Simulation summary

When F at the 70° (10 -6 -4 1)/(8 -6 -2 -9) asymmetric GB in hcp Ru (lowest arrangement found, 3.97 solute atoms per nm²) is calculated with r²SCAN (remark: not checked against measurements; the solute changed the boundary's structure; a lower structure may exist), the mean solute segregation energy relative to the most stable bulk Ru site (negative for binding) is -3.52 eV.